Calculated properties

Calculations on the hafnium titanium zirconium sulfide HfTiZr$_{2}$S$_{8}$ [I-42m] with DFT-PBE yield a harmonic mean of the directional hole effective masses of 0.565 m₀.
With DFT (LDA), we obtain for GeSiN2O [P21] (+2.4% biaxial strain in the (001) plane, other dimensions held) a harmonic mean of the directional hole effective masses of 3.323 m₀, an energy difference ΔE with respect to the unstrained lattice of 12.38 meV per atom and an average in-plane stress (σ$_{xx}$ + σ$_{yy}$)/2 (tensile > 0) of 6.736 GPa.
Calculations on rhombohedral LaAlO3 [R-3c] (+0.8% biaxial strain in the (0001) plane) with optB88-vdW (remark: doubtful) yield a harmonic mean of the directional hole effective masses of 1.642 m₀.
With DFT-PBEsol, we obtain for the barium strontium zirconium oxide BaSrZr$_{2}$O$_{6}$ [P4/mmm] (+1.6% [100] uniaxial strain, lateral dimensions fixed) (remark: doubtful) a harmonic mean of the directional hole effective masses of 1.251 m₀.
Calculations on the gold aluminum oxide AuAlO$_{2}$ [R-3m] with revPBE yield a harmonic mean of the directional hole effective masses of 0.458 m₀.
Calculations on Mo$_{3}$S$_{6}$Se$_{2}$W [Cm] (under 6 GPa pressure) with PBE+D3(BJ) yield a harmonic mean of the directional hole effective masses of 0.605 m₀.
With DFT (LDA), we obtain for Ge$_{2}$O$_{3}$Zn [C2/m] a harmonic mean of the directional hole effective masses of 1.126 m₀.
Calculations on half-Heusler FeSbTa (-0.5% isotropic strain within the (001) plane) with DFT (LDA) yield a harmonic mean of the directional hole effective masses of 0.944 m₀.
Calculations on the chromium oxide CrO$_{3}$ [Ama2] (+2% axial strain in the [100] direction) with DFT-r2SCAN (remark: doubtful) yield a harmonic mean of the directional hole effective masses of 2.147 m₀.
Calculations on the indium gallium aluminum arsenide InGaAlAs$_{3}$ [Imm2] with PW91 yield a harmonic mean of the directional hole effective masses of 0.094 m₀.
Calculations on GeHf$_{3}$O$_{8}$ [P-43m] (+1% isotropic strain within the (111) plane) with DFT-PBE (remark: doubtful) yield a harmonic mean of the directional hole effective masses of 2.721 m₀.
Calculations on the copper gallium aluminum telluride Cu$_{2}$GaAlTe$_{4}$ [I-4] (+1.2% axial strain in the [100] direction) with PBE+D3(BJ) yield a harmonic mean of the directional hole effective masses of 0.121 m₀.